DFT results

Task: estimate the r²SCAN result for hexagonal SbSc4Te3 (P6_3/mmc).
Answer: modulus of rigidity (G) 40 GPa and Young's modulus E 100 GPa

Task: estimate the r²SCAN result for cubic AlIrPr4 (F-43m).
Answer: modulus of rigidity (G) 24 GPa and Young's modulus E 63 GPa

Q: What does r2SCAN+rVV10 give for Sc5Si2Sb2 (Cmce)?
A: The modulus of rigidity (G) is 48 GPa and the Young's modulus E is 121 GPa.

Task: estimate the r²SCAN result for cubic As3Ga4N (P-43m).
Answer: modulus of rigidity (G) 52 GPa and Young's modulus E 130 GPa

Q: What does r2SCAN+rVV10 give for trigonal InSb4Te7 (P-3m1)?
A: The modulus of rigidity (G) is 17 GPa and the Young's modulus E is 43 GPa.

Task: estimate the r²SCAN result for orthorhombic Al10Ru2Th (Cmcm).
Answer: modulus of rigidity (G) 88 GPa and Young's modulus E 214 GPa

Q: What does r2SCAN+U give for Na4Fe(As3O9)2·4H2O (P-1)?
A: The modulus of rigidity (G) is 16 GPa and the Young's modulus E is 42 GPa.

Task: estimate the r2SCAN+D4 result for Cd3I2 (C2/m).
Answer: modulus of rigidity (G) 10 GPa and Young's modulus E 26 GPa

Q: What does r²SCAN give for rhombohedral IrO6Sc3 (R-3)?
A: The modulus of rigidity (G) is 64 GPa and the Young's modulus E is 174 GPa.

Task: estimate the r²SCAN result for triclinic MoN6Sc5 (P-1).
Answer: modulus of rigidity (G) 172 GPa and Young's modulus E 410 GPa

Task: estimate the r²SCAN result for calciotantite (CaO11Ta4).
Answer: modulus of rigidity (G) 57 GPa and Young's modulus E 155 GPa

Q: What does r²SCAN give for cubic C6Fe21W2 (Fm-3m)?
A: The modulus of rigidity (G) is 112 GPa and the Young's modulus E is 292 GPa.

Task: estimate the r2SCAN+rVV10 result for rhombohedral ordered MgSe0.2S0.8 (R-3m).
Answer: modulus of rigidity (G) 56 GPa and Young's modulus E 136 GPa

Task: estimate the r²SCAN result for monoclinic AgGaSe3Zn (Cm).
Answer: modulus of rigidity (G) 22 GPa and Young's modulus E 58 GPa

Task: estimate the r²SCAN result for cubic FeMn2Si (F-43m).
Answer: modulus of rigidity (G) 100 GPa and Young's modulus E 241 GPa

Task: estimate the r²SCAN result for hexagonal ordered Sc1.5Al0.5N (P6_3/mmc).
Answer: modulus of rigidity (G) 100 GPa and Young's modulus E 241 GPa